DFT results

Compound	Space group	Case	Theory	Remark	Isotropic ²⁵Mg hyperfine coupling a [MHz]	Axial ²⁵Mg hyperfine coupling b (A∥ = a + 2b) [MHz]
magnesium oxide (MgO)	#225	Pt substituting for Mg (Pt_Mg), charge 0, spin 1, about Oh symmetry, nucleus: Mg with 6 O at 2.02 to 2.11 Å, 4.25 Å from the atom with the most spin, mean of 6 alike	HSE06	the isotropic part lacks core polarization	-2.29	-0.26